Calculated properties

DFT-HSE06 predicts that Sn replacing Be in zincblende BeSe (F-43m) (on 1 of 16 sublattice sites) has a substitution energy of 3.89 eV.